Simulation summary

With HSE06 ΔSCF on r2SCAN+rVV10 geometries, we obtain for a Hf atom (in C6H18HfN3; bonded to 3 N, and to 2 O of the surface) of the adsorbed product of the step O-H* + HfCp(NMe2)3 → O-Hf(NMe2)3* + CpH on hydroxylated monoclinic HfO2 (-111) facet with 2.3 terminal OH and 2.3 μ-OH groups per nm² (at a coverage of 0.76/nm²) (remark: its lab check passed, but had no case like this; the product may have lower forms; less sure for a transition metal in a compound) a XPS chemical shift of Hf 4f7/2 from the substrate component of -0.71 eV.